DFT results

[HSE06 on r2SCAN geometries] underdense amorphous InGaZnO4 of density 5.24 g/cm³, Zn atom (bonded to 4 O; 3.81 Å from the defect) at an O vacancy (charge +2; the missing O was bonded to 1 In, 1 Ga and 1 Zn; nearest metals Zn at 2.2 Å, Ga at 3.0 Å, Zn at 3.4 Å, In at 3.4 Å and Zn at 3.4 Å) (remark: such values missed their lab check; a learned potential made the glass; the structure isn't a minimum in HSE06; includes a lasting rearrangement of the glass; the sign means little, as η is near 1): electric quadrupole interaction constant C_Q(⁶⁷Zn) = -18.8 MHz
[PBEsol + Boltzmann transport with a constant mean free path] LaPdGa6 (P4/mmm), r2SCAN structure (remark: the same calculation in r2SCAN missed its lab check; so anisotropic that a polycrystal's value can lie far from the mean): ordinary Hall coefficient for B ∥ a and ωcτ ≪ 1 at 295 K (RH < 0 for electrons) = 7.28 ×10⁻¹⁰ m³/C, 295 K low-field ordinary Hall coefficient (B along c, electrons negative, holes positive) = 1.29 ×10⁻¹⁰ m³/C, direction-averaged ordinary low-field Hall coefficient RH at 295 K (negative for electrons) = 5.28 ×10⁻¹⁰ m³/C
[ωB97M-V//r2SCAN+rVV10] AlCl3 adsorbed on Si(100)-(2×1) with one NH2 and one H per dimer, all NH2 on the same side of the row, molecularly adsorbed at 0.85 per nm² (remark: not checked against measurements; counts from the monomer, though the vapour can be largely dimers): adsorbate binding energy Eb (more negative = stronger binding) = -2.15 eV
[r2SCAN+rVV10] a shorted capacitor of wurtzite Al0.75Sc0.25N (0001) between N-ended ZrN(111) electrodes, 8 cation planes thick, ordered alloy with zigzag chains of the rarer cation, rock-salt ZrN strained to fit the film, single domain (remark: not checked against measurements): principal strain ε_min of the electrode constrained to the film lattice (negative if compressive) = -0.9 %, max. principal electrode strain for lattice matching to the film (tensile > 0) = -0.2 %
[rev-vdW-DF2] Ru(cyclo[CH2CHCHCHCHCH])(cymene) adsorbed on Ru(10-15), cymene: p-cymene: sum of net atomic Bader charges over the adsorbate = -0.69 e, change in work function due to adsorption of one adsorbate per 1.69 nm² = -1.06 eV, highest harmonic vibrational frequency of the adsorbate = 3061 cm⁻¹
[ωB97M-V//ωB97X-D3(BJ)] gas-phase dissociative ionization e⁻ + ZrF2(NMe2) → ZrF(NMe2)⁺ + F + 2 e⁻ (remark: not checked against measurements): thermodynamic threshold energy at 0 K = 13.06 eV
[transition-state theory on r2SCAN+rVV10] W native oxide, modeled as a-WO3 with 4.1 OH/nm², reaction [C2H3O2]* + MoO2Cl2 → Cl* + [C2H3O2]MoO2Cl at a full inhibitor layer of acetic acid (bound by AcOH + OH* → C2H3O2* + H2O; 3.4 per nm²), 10 Pa gas pressure, 1.46 nm² cell (remark: not checked against measurements; one patch of a glass that a learned potential made; with estimated vibrations): common logarithm of the net per-site reaction rate in s⁻¹ at 250 °C, competition from other reactions ignored = -12.1, common logarithm of the net per-site reaction rate in s⁻¹ at 400 °C, competition from other reactions ignored = -9.6, common logarithm of the net per-site reaction rate in s⁻¹ at 550 °C, competition from other reactions ignored = -8.0
[r²SCAN] Al3Ni (Pnma), axes c < a < b: unit-cell edge length a = 6.583 Å, unit-cell edge length b = 7.308 Å, cell length c = 4.768 Å [experiment: a = 6.61 Å (ε, oP16, on the paper's own axes)]
[optB88-vdW on rev-vdW-DF2 geometries] clean (0001) facet of α-phase Al2O3, ordered monolayer of the sulfonic acid C4H10O3S (R-SO3H → RSO3* + H*, R = butyl, H* on a surface anion), 2.56 molecules per square nanometre, with 1 in the computational cell (remark: this kind of calculation missed its lab check; such changes were mostly too negative): ΔΦ (vacuum level shift, no band bending) = 0.10 eV
[ωB97M-V without VV10//ωB97X-D3(BJ)] gaseous P(O)H, name: hydridooxophosphorus (remark: not checked against measurements): α_iso (static, electronic) = 4.18 Å3
[r2SCAN-D4//ωB97X-D3(BJ)] electron-induced dipolar dissociation of gaseous PH2(NH2) into H⁻ and PH(NH2)⁺ (remark: not checked against measurements): thermodynamic threshold energy at 0 K = 9.91 eV
[binary-encounter-Bethe (BEB) theory on Hartree-Fock orbitals with an ωB97M-V threshold] gaseous Zr(OiPr)3, name: triisopropoxozirconium (remark: not checked against measurements; Hartree-Fock's electronic state may differ from DFT's): Maxwellian-averaged ionization rate coefficient at an electron temperature of 2 eV = 1.5e-15 m³/s, Maxwellian-averaged ionization rate coefficient at an electron temperature of 3 eV = 7.6e-15 m³/s, Maxwellian-averaged ionization rate coefficient at an electron temperature of 5 eV = 4.1e-14 m³/s, Maxwellian-averaged ionization rate coefficient at an electron temperature of 10 eV = 2.1e-13 m³/s
[r²SCAN] wurtzite-structure GaN with 37.5% of its cation sites occupied by Sc, unstressed, one Ga30Sc18N48 SQS, uniform polarity inversion across the flat-layer hexagonal state (remark: the same calculation in r2SCAN+rVV10 missed its lab check; real films switch at far lower fields): intrinsic Ec from the steepest slope of the path (forward) = 16.8 MV/cm, intrinsic coercive field from max. dE/dP along the path, backward switching = 16.8 MV/cm
[LDA] monoclinic (P21/c) Hf0.5Zr0.5O2 with Ti on 37.5% of the cation sites, stress-free, one quasi-random Ti12Hf10Zr10O64 cell (remark: not checked against measurements): mean electronic dielectric constant = 5.98
[ωB97X-D3(BJ)] gaseous AsO2H, name: hydridodioxoarsenic: Hirshfeld atomic charge of As = 0.66 e, Hirshfeld net atomic charge on each oxygen = -0.36 e, Hirshfeld atomic charge of H = 0.06 e
[r2SCAN molecular dynamics] HfO2 (hafnium oxide), primary knock-on oxygen atom, monoclinic baddeleyite structure, axes a < b < c, β = 99°, bonded to 4 Hf, 192-atom cell at 0 K, kicked along [0.17 -1 0.28], 30° from pointing at a bonded neighbour, on a line that passes 1.1 Å from the Hf atom 1.9 Å ahead, one trajectory after a recoil of 35.7 eV: E_pot(t = 315.08 fs) − E_pot(perfect crystal) = 17.52 eV, E_pot(t = 468.82 fs) − E_pot(perfect crystal) = 13.61 eV
[r2SCAN+rVV10] clean Si(001)-2×1, with its top layer of Sb, reaction In (adatom) + Sb (top layer) → In (top layer) + Sb (adatom) (incorporation of an adatom), simulation box cross-sectional area: 2.36 nm2 (remark: its k-points omit Γ, so the gap may be too wide): highest occupied level of the slab (with In in the top layer, and the Sb atom that it displaced as an adatom nearby, relative to vacuum) = -5.13 eV, lowest unoccupied level of the slab (with In in the top layer, and the Sb atom that it displaced as an adatom nearby, relative to vacuum) = -4.39 eV
[RPBE//r2SCAN+rVV10] single-layer MoS2 with 2.9 adsorbed H atoms per nm², reaction 1/2 H2(g) → H(surface), periodic surface cell, 1.40 nm² in area (remark: not checked against measurements): mean ΔE_rxn from zero up to this coverage = 1.63 eV, mean ΔE_rxn from 1.4 nm⁻² up to this coverage = 1.68 eV
[r2SCAN on r2SCAN+rVV10 geometries] clean NiSi(010) (Pnma setting, b the shortest axis), adsorbed atomic S, areal coverage of 0.89 per square nanometer (remark: the thin slab distorts; the surface is metastable, as it has a lower form; a bond of the surface opens): electron work function (EWF) with adsorbate = 4.91 eV
[harmonic transition-state theory on optB88-vdW//rev-vdW-DF2] CH3CH2CH3(a) → CH3CHCH3(a) + H(a) on the Si-terminated (112) face of the tetragonal polymorph of WSi2 (remark: the same calculation in rev-vdW-DF2 missed its lab check on barriers): log10(k1/s⁻¹), forward step, T = 200 °C = -2.4, log10(k1/s⁻¹), forward step, T = 300 °C = 0.0, log10(k1/s⁻¹), forward step, T = 400 °C = 1.7, log10(k_rev/s⁻¹) at 300 °C, per site at unit coverages = -6.9, log10 of the reaction probability per incident gas molecule at 300 °C = -11.7
[B3LYP-D4/C-PCM with no outer waters] aqueous [GaCl5]²⁻ ion, singlet trigonal-bipyramidal complex: minimum bond length r_min(Ga–Cl) = 2.284 Å, Ga–Cl bond length (max) = 2.447 Å
[HSE] monoclinic HfZrO4 (hafnium zirconium oxide) (Pc, no. 7), substitutional Sr on the Hf site, alloy with ordered site occupancies, energetically preferred defect structure taken separately for each charge (remark: not checked against measurements): CTL (0/-2) referenced to the valence band edge, cell volume changed hydrostatically by -1.5% = 1.199 eV, CTL (0/-2) referenced to the valence band edge, cell volume changed hydrostatically by +1.5% = 1.197 eV, (0/-2) charge transition level above the VBM at -2% biaxial strain in the (001) plane = 1.251 eV, (0/-2) charge transition level above the VBM at +2% biaxial strain in the (001) plane = 1.146 eV, Fermi level above EV at which the stable charge state changes between 0 and -2, at -1% strain under uniaxial stress along [100] = 1.170 eV, Fermi level above EV at which the stable charge state changes between 0 and -2, at +1% strain under uniaxial stress along [100] = 1.220 eV
[rev-vdW-DF2] N2H4(ad) → 2 NH2(ad) on Rh(111) (CH2CHCH2 precoverage: 3.0 nm⁻²), slab area 1.01 × 10⁻¹⁴ cm² per cell (remark: not checked against measurements): energy of reaction with all species adsorbed separately = -1.42 eV
[r2SCAN ΔSCF] amorphous GaZnO_x (Ga/Zn = 1/5), O atom (neighbours Zn at 1.84 Å (which has 4 O), Zn at 1.89 Å (4 O), Zn at 1.91 Å (3 O); 2.93 Å from the defect) at interstitial H (charge -1; as H on metal; nearest metals Zn at 1.6 Å, Zn at 1.7 Å, Zn at 3.2 Å, Zn at 3.2 Å and Zn at 3.2 Å) (remark: not checked against measurements; a learned potential made the glass; usually not the lowest form at this charge; without the cell's charged background, about 0.2 eV higher per unit of positive charge): XPS chemical shift ΔEb of the O 1s level relative to its mean in the defect-free film = -0.94 eV
[B2GP-PLYP-D3(BJ)//ωB97X-D3(BJ)] neutral loss of CO on electron ionization of gaseous Rh(CO)(N2) (products: Rh(N2)⁺ + CO + 2 e⁻) (remark: not checked against measurements): thermodynamic threshold energy at 0 K = 9.67 eV
[binary-encounter-Bethe (BEB) theory on Hartree-Fock orbitals with an ωB97M-V threshold] gaseous HfBr, name: hafnium monobromide (remark: not checked against measurements; its ionization threshold is unsure; Hartree-Fock's electronic state may differ from DFT's): total electron-impact ionization cross section Q_ion(50 eV) = 9.91 Å², total electron-impact ionization cross section Q_ion(70 eV) = 9.67 Å², total electron-impact ionization cross section Q_ion(100 eV) = 8.84 Å², total electron-impact ionization cross section Q_ion(200 eV) = 6.49 Å², total electron-impact ionization cross section Q_ion(500 eV) = 3.62 Å², total electron-impact ionization cross section Q_ion(1000 eV) = 2.15 Å²
[LAK on r2SCAN geometries] amorphous In-Ga-Zn-O (In:Ga:Zn = 3:1:2), O atom (bonded to 2 In and 1 Ga; to 3 In and 1 Ga without the defect; 1.92 Å from the defect) at an O vacancy (charge +2; the missing O was bonded to 2 In, 1 Ga and 1 Zn; nearest metals In at 2.1 Å, In at 2.3 Å, Ga at 2.4 Å, Zn at 2.9 Å and Ga at 3.3 Å) (remark: such values missed their lab check; a learned potential made the glass; includes a lasting rearrangement of the glass): nuclear quadrupole coupling constant C_Q of ¹⁷O = 3.76 MHz
[HSE] sinoite (Si2N2O), Si vacancy defect, spin state with total moment 1 μB for defect charge -1 and 0 μB for defect charge -2, metastable form of the defect at charge -1 (remark: one charge is never the lowest (negative U); the carrier changes its orbital on the way; such barriers missed their lab check, and real ones can be far lower): ΔEb for electron capture, q = -1 (classical, from potential energy curves along the configuration coordinate) = 2.34 eV, Marcus hole-capture barrier, q = -2 = 0.33 eV
[LAK on r2SCAN geometries] amorphous In-Ga-Zn oxide (In:Ga:Zn = 5:1:3), O atom (bonded to 3 In and 1 Zn; 3.06 Å from the defect) at interstitial H (charge +1; as a hydroxyl; nearest metals Zn at 2.4 Å, In at 2.7 Å, Ga at 2.8 Å, In at 2.8 Å and Zn at 3.0 Å) (remark: such values missed their lab check; a learned potential made the glass): nuclear quadrupole coupling constant C_Q of ¹⁷O = -2.24 MHz
[r²SCAN] Tl-doped SiGe (F-43m, 6.25% of Si sites substituted, 1.5×10²¹ cm⁻³), ordered alloy supercell, periodic charge-neutral doping, pristine r2SCAN lattice constants, SOC not included (remark: not checked against measurements): rms hole–defect scattering matrix element of the dopant multiplied by supercell volume Ω, for q = 0.80 Å⁻¹ at 0.36 eV from the valence band maximum = 160 eV Å³
[r²SCAN] wurtzite GaN (P63mc), interstitial H next to interstitial H, charge 0, C3v symmetry, local vibrational mode: the 3rd highest of 3, mainly a rattling of the whole H2 molecule: fraction of the mode's kinetic energy on one of the two H atoms of the defect = 0.42, fraction of the mode's kinetic energy on the other of the two defect H atoms = 0.40, vibration angle from the c-axis for one of the two defect H atoms = 0 degrees
[rev-vdW-DF2] unmodified cobalt (0001), ordered monolayer of the alkyne C14H26 (R-C≡CH → RCC* + ½ H2, R = dodecyl), 3.81 molecules per square nanometre, with 1 in the computational cell (remark: this kind of calculation missed its lab check): height of the monolayer's topmost atom above that of the uncoated surface, excluding hydrogen atoms = 11.7 Å